First-principles data

[r2SCAN] Ga6TeSe2S3, isolated sheet (remark: doubtful: the cell and its end members may not have kept one structure): ΔE_mix vs. isostructural 2D Ga2SeS and 2D Ga2TeS = -3.489 meV/atom
[r2SCAN] Ga8TeSe3S4, sheet (remark: doubtful: the cell and its end members may not have kept one structure): ΔE_mix vs. isostructural 2D Ga2SeS and 2D Ga2TeS = -0.601 meV/atom
[LDA] ordered GaTe0.375Se0.125S0.5, isolated sheet (remark: doubtful: it includes the strain energy of another functional's geometry): ΔE_mix vs. isostructural 2D Ga2SeS and 2D Ga2TeS = 3.413 meV/atom